Calculated properties

[MACE-MPA-0 (machine-learned potential)] Fe-Co-Ga compound Fe2Co3Ga (space group C2/m, no. 12): bulk modulus = 185 GPa
[PET-OMat-S+D3(BJ) (machine-learned potential)] Sb3AsSe6 (space group P21/m): formation energy = -0.19 eV per atom
[r2SCAN+rVV10] W2STe3 (space group Pmn21, no. 31), neutral vacant tungsten site (next to 3 S and 3 Te), 24-atom cell: mean outward shift of the defect site's first shell of neighbours = 0.073 Å, largest shift of a host atom = 0.444 Å
[r2SCAN] Rh-Pt compound Rh8Pt3 (space group C2/m, no. 12): density of states within about 0.4 eV of the Fermi level = 1.466 states/eV per atom